First-principles data

With r2SCAN+rVV10, we obtain for a P3̄m1 Sc₂C (0001)/P4̄2₁m BaS₃ (001) stack, fit 2 (remark: this method failed a lab check: work of separation) a work of separation (WoS) of 4.05 J m-2.

Calculations on R-3c InF3(10-14) on R-3c Al2O3(11-23) with r2SCAN+rVV10 yield a work of separation (WoS) of 2.20 J m-2, a d_min (film–substrate) of 1.72 Å and a potential step due to the interface dipole of 1.61 eV.

With r2SCAN+rVV10, we obtain for a Pm3̄n Mo₃Ga (111)/Fd3̄m Ge (111) stack (remark: this method failed a lab check: work of separation) a work of separation (WoS) of 3.68 J m-2.

With r2SCAN+rVV10, we obtain for P21/m Ta2Se3(10-1) on C2/m Zn2V2O7(110) (remark: this method failed a lab check: work of separation) a work of separation (WoS) of 0.550 J m-2.

With r2SCAN+rVV10, we obtain for P-43m Cu3VSe4(110) on I-42d CuGaSe2(110) a work of separation (WoS) of 0.683 J m-2, a d_min (film–substrate) of 2.30 Å and a potential step due to the interface dipole of -0.224 eV.

With r2SCAN+rVV10, we obtain for the KCl (110) (rock salt type)/Ti (0001) interface (remark: this method failed a lab check: a work of adhesion's change between two substrates) an interfacial cleavage energy of 0.750 J m-2, an interfacial work of adhesion (bounded above by 2γ of the metal) of 0.752 J m-2 and an angle of contact of 133 deg.

Calculations on P63/m Nb3Se4(10-10) on Fm-3m Ca(111) with r2SCAN+rVV10 yield a work of separation (WoS) of 1.60 J m-2, a d_min (film–substrate) of 2.76 Å and a work function difference (Nb₃Se₄ minus Ca) of 1.83 eV.

Calculations on P4/mbm Ta3B2(110) on Pnma NdGaO3(100) with r2SCAN+rVV10 (remark: this method failed a lab check: work of separation) yield a work of separation (WoS) of 3.02 J m-2.

With r2SCAN+rVV10, we obtain for a Fd3̄m ZrW₂ (111)/Fm3̄m Au (111) stack a work of separation (WoS) of 4.35 J m-2, a d_min (film–substrate) of 2.65 Å and a work function difference (ZrW₂ minus Au) of 0.0290 eV.

With r2SCAN+rVV10, we obtain for a P6̄m2 MoC (101̄0)/C2/m Al₂O₃ (100) stack (remark: this method failed a lab check: work of separation) a work of separation (WoS) of 1.12 J m-2.

Calculations on a Fm3̄m NiSi₂ (110)/F4̄3m InSb (110) stack with r2SCAN+rVV10 (remark: this method failed a lab check: work of separation) yield a work of separation (WoS) of 0.929 J m-2.

With r2SCAN+rVV10, we obtain for Fm-3m Pt(111) on R-3c LaAlO3(0001) (remark: this method failed a lab check: work of separation) a work of separation (WoS) of 1.02 J m-2.

With r2SCAN+rVV10, we obtain for CrP₂S₇ (2L) (remark: this method failed a lab check: work of separation) a reversible work of separation per unit interface area of 0.160 J m-2.

With r2SCAN+rVV10, we obtain for a P6₃/mmc MnTe (101̄0)/P6₃mc PbI₂ (0001) [4H polytype] stack a work of separation (WoS) of 0.186 J m-2, a d_min (film–substrate) of 4.01 Å and a potential step due to the interface dipole of 0.0124 eV.

With r2SCAN+rVV10, we obtain for a P3̄m1 AgScSe₂ (101̄0)/I4/mcm TlInSe₂ (110) stack a work of separation (WoS) of 0.354 J m-2, a d_min (film–substrate) of 3.04 Å and a potential step due to the interface dipole of 1.02 eV.

With r2SCAN+rVV10, we obtain for a P6₃/mmc Al₅C₃N (0001)/Cmc2₁ Ge₂ON₂ (100) stack a work of separation (WoS) of 1.57 J m-2, a d_min (film–substrate) of 1.76 Å and a potential step due to the interface dipole of -3.73 eV.

Calculations on an I4/mmm Gd₂BiO₂ (001)/I4/mmm Sr₂ZnN₂ (001) stack with r2SCAN+rVV10 (remark: this method failed a lab check: work of separation) yield a work of separation (WoS) of 1.45 J m-2.

Calculations on a P3̄m1 AgScSe₂ (101̄2)/Cc Cu₂SiS₃ (010) stack with r2SCAN+rVV10 yield a work of separation (WoS) of 0.475 J m-2, a d_min (film–substrate) of 2.33 Å and a potential step due to the interface dipole of -0.146 eV.

With r2SCAN+rVV10, we obtain for Pm-3m Rb3AuO(110) on Fm-3m CaF2(110) a work of separation (WoS) of 0.629 J m-2, a d_min (film–substrate) of 2.23 Å and a potential step due to the interface dipole of -1.94 eV.

With r2SCAN+rVV10, we obtain for a Fm3̄m Ag (100)/F4̄3m CdS (100) stack, fit 2 (remark: this method failed a lab check: work of separation) a work of separation (WoS) of 0.964 J m-2.

Calculations on a Pnma Sb₂Se₃ (100)/P6₃/m Si₃N₄ (101̄0) stack with r2SCAN+rVV10 yield a work of separation (WoS) of 0.745 J m-2, a d_min (film–substrate) of 2.06 Å and a potential step due to the interface dipole of -1.25 eV.

Calculations on a Fm3̄m NaBr (110)/F4̄3m InP (110) stack, fit 2 with r2SCAN+rVV10 yield a work of separation (WoS) of 0.693 J m-2, a d_min (film–substrate) of 2.84 Å and a potential step due to the interface dipole of -0.891 eV.

With r2SCAN+rVV10, we obtain for P21/m ZrS3(001) on F-43m GaAs(110) a work of separation (WoS) of 0.264 J m-2, a d_min (film–substrate) of 3.38 Å and a potential step due to the interface dipole of 0.0376 eV.

With r2SCAN+rVV10, we obtain for a P6₃mc BeO (101̄0)/P6₃22 BaAl₂O₄ (101̄0) stack, fit 2 a work of separation (WoS) of 1.77 J m-2, a d_min (film–substrate) of 1.62 Å and a potential step due to the interface dipole of 2.33 eV.